DFT results

r2SCAN run on L10 PdPt (remark: metallic, and in good metals electrons carry most of the heat) finished: Wiedemann–Franz estimate of κ_e at room temperature = 77 W/m·K, bulk modulus divided by modulus of rigidity = 3.60, longitudinal acoustic velocity = 4.29 km/s, speed of sound (transverse waves) = 1.93 km/s, average elastic wave velocity v_m = 2.18 km/s, T_Debye = 262 K, minimum lattice thermal conductivity = 0.74 W/m·K
r2SCAN run on HfTiNbAu (P4mm) (remark: metallic, and in good metals electrons carry most of the heat) finished: Wiedemann–Franz estimate of κ_e at room temperature = 25 W/m·K, bulk modulus divided by modulus of rigidity = 3.49, longitudinal acoustic velocity = 4.15 km/s, speed of sound (transverse waves) = 1.89 km/s, average elastic wave velocity v_m = 2.13 km/s, T_Debye = 241 K, minimum lattice thermal conductivity = 0.64 W/m·K
r2SCAN run on TaMoRh6 (P-6m2) (remark: metallic, and in good metals electrons carry most of the heat) finished: Wiedemann–Franz estimate of κ_e at room temperature = 50 W/m·K, bulk modulus divided by modulus of rigidity = 2.00, longitudinal acoustic velocity = 6.10 km/s, speed of sound (transverse waves) = 3.34 km/s, average elastic wave velocity v_m = 3.72 km/s, T_Debye = 458 K, minimum lattice thermal conductivity = 1.2 W/m·K
r2SCAN run on Y2ScRuGa3Ge2 (Amm2) (remark: metallic, and in good metals electrons carry most of the heat) finished: Wiedemann–Franz estimate of κ_e at room temperature = 10 W/m·K, bulk modulus divided by modulus of rigidity = 1.54, longitudinal acoustic velocity = 5.25 km/s, speed of sound (transverse waves) = 3.10 km/s, average elastic wave velocity v_m = 3.44 km/s, T_Debye = 384 K, minimum lattice thermal conductivity = 0.90 W/m·K
r2SCAN run on Zr5Rh3 (P63/mcm) (remark: metallic, and in good metals electrons carry most of the heat) finished: Wiedemann–Franz estimate of κ_e at room temperature = 4.2 W/m·K, bulk modulus divided by modulus of rigidity = 4.42, longitudinal acoustic velocity = 4.86 km/s, speed of sound (transverse waves) = 2.03 km/s, average elastic wave velocity v_m = 2.29 km/s, T_Debye = 255 K, minimum lattice thermal conductivity = 0.69 W/m·K
r2SCAN run on ScMgIrPt (P4mm) (remark: metallic, and in good metals electrons carry most of the heat) finished: Wiedemann–Franz estimate of κ_e at room temperature = 68 W/m·K, bulk modulus divided by modulus of rigidity = 2.11, longitudinal acoustic velocity = 4.63 km/s, speed of sound (transverse waves) = 2.49 km/s, average elastic wave velocity v_m = 2.78 km/s, T_Debye = 329 K, minimum lattice thermal conductivity = 0.84 W/m·K
r2SCAN run on Mg3PtAu2 (P4/mmm) (remark: metallic, and in good metals electrons carry most of the heat) finished: Wiedemann–Franz estimate of κ_e at room temperature = 110 W/m·K, bulk modulus divided by modulus of rigidity = 3.32, longitudinal acoustic velocity = 3.64 km/s, speed of sound (transverse waves) = 1.69 km/s, average elastic wave velocity v_m = 1.90 km/s, T_Debye = 221 K, minimum lattice thermal conductivity = 0.60 W/m·K
r2SCAN run on Zr2TaNbGe2 (Immm) (remark: metallic, and in good metals electrons carry most of the heat) finished: Wiedemann–Franz estimate of κ_e at room temperature = 41 W/m·K, bulk modulus divided by modulus of rigidity = 2.13, longitudinal acoustic velocity = 5.30 km/s, speed of sound (transverse waves) = 2.85 km/s, average elastic wave velocity v_m = 3.18 km/s, T_Debye = 357 K, minimum lattice thermal conductivity = 0.87 W/m·K
r2SCAN run on La2MgN2 (I4/mmm) (remark: metallic, and in good metals electrons carry most of the heat) finished: Wiedemann–Franz estimate of κ_e at room temperature = 7.8 W/m·K, bulk modulus divided by modulus of rigidity = 1.64, longitudinal acoustic velocity = 5.44 km/s, speed of sound (transverse waves) = 3.16 km/s, average elastic wave velocity v_m = 3.50 km/s, T_Debye = 388 K, minimum lattice thermal conductivity = 0.90 W/m·K
r2SCAN run on ScMgCu2 (P63/mmc) (remark: metallic, and in good metals electrons carry most of the heat) finished: Wiedemann–Franz estimate of κ_e at room temperature = 35 W/m·K, bulk modulus divided by modulus of rigidity = 2.35, longitudinal acoustic velocity = 5.24 km/s, speed of sound (transverse waves) = 2.73 km/s, average elastic wave velocity v_m = 3.06 km/s, T_Debye = 357 K, minimum lattice thermal conductivity = 0.92 W/m·K
r2SCAN run on TaH (Cccm) (remark: metallic, and in good metals electrons carry most of the heat) finished: Wiedemann–Franz estimate of κ_e at room temperature = 86 W/m·K, bulk modulus divided by modulus of rigidity = 2.81, longitudinal acoustic velocity = 4.63 km/s, speed of sound (transverse waves) = 2.27 km/s, average elastic wave velocity v_m = 2.55 km/s, T_Debye = 350 K, minimum lattice thermal conductivity = 1.1 W/m·K
r2SCAN run on Hf3Si (Pm-3m) (remark: metallic, and in good metals electrons carry most of the heat) finished: carrier thermal conductivity LσT at room temperature calculated with PBEsol = 18 W/m·K, bulk modulus divided by modulus of rigidity = 2.01, longitudinal acoustic velocity = 4.16 km/s, speed of sound (transverse waves) = 2.27 km/s, average elastic wave velocity v_m = 2.54 km/s, T_Debye = 282 K, minimum lattice thermal conductivity = 0.67 W/m·K
r2SCAN run on Pt5AlP (P4/mmm) (remark: metallic, and in good metals electrons carry most of the heat) finished: Wiedemann–Franz estimate of κ_e at room temperature = 35 W/m·K, bulk modulus divided by modulus of rigidity = 2.95, longitudinal acoustic velocity = 4.62 km/s, speed of sound (transverse waves) = 2.23 km/s, average elastic wave velocity v_m = 2.51 km/s, T_Debye = 303 K, minimum lattice thermal conductivity = 0.83 W/m·K
r2SCAN run on Zr3P (P42/n) (remark: metallic, and in good metals electrons carry most of the heat) finished: carrier thermal conductivity LσT at room temperature calculated with PBEsol = 3.7 W/m·K, bulk modulus divided by modulus of rigidity = 1.87, longitudinal acoustic velocity = 5.86 km/s, speed of sound (transverse waves) = 3.28 km/s, average elastic wave velocity v_m = 3.65 km/s, T_Debye = 402 K, minimum lattice thermal conductivity = 0.95 W/m·K
r2SCAN run on SrBe13 (Fm-3c) (remark: metallic, and in good metals electrons carry most of the heat) finished: Wiedemann–Franz estimate of κ_e at room temperature = 43 W/m·K, bulk modulus divided by modulus of rigidity = 0.80, longitudinal acoustic velocity = 10.3 km/s, speed of sound (transverse waves) = 7.06 km/s, average elastic wave velocity v_m = 7.69 km/s, T_Debye = 1060 K, minimum lattice thermal conductivity = 2.9 W/m·K
r2SCAN run on MnCoAl2 (P4/mmm) (remark: metallic, and in good metals electrons carry most of the heat) finished: carrier thermal conductivity LσT at room temperature calculated with PBEsol = 74 W/m·K, bulk modulus divided by modulus of rigidity = 1.18, longitudinal acoustic velocity = 6.70 km/s, speed of sound (transverse waves) = 4.22 km/s, average elastic wave velocity v_m = 4.65 km/s, T_Debye = 598 K, minimum lattice thermal conductivity = 1.6 W/m·K